Simulation summary

HfMgPtZn (space group P4_2/mmc, no. 131), +2.4% (001) biaxial strain | r2SCAN+rVV10 | DOS within ~0.2 eV of EF 0.403 states/eV per atom | strain energy per atom 6.141 meV atom⁻¹ | mean in-plane stress (negative in compression) 2.089 GPa
SSe5Ti2V (space group P3m1, no. 156), in the Hf2VSSe5 lattice | rev-vdW-DF2 | DOS within ~0.2 eV of EF 0.486 states/eV per atom | spin polarisation of the electronic states near the Fermi level 50.82 % | max. atomic spin moment ms 1.259 Bohr magnetons
Al4GaPt (space group P4/mmm, no. 123), in the PtAl4Si lattice | DFT (LDA) | DOS within ~0.2 eV of EF 0.276 states/eV per atom
CrV3Zr2 (space group R-3m, no. 166) | LAK | DOS within ~0.2 eV of EF 1.164 states/eV per atom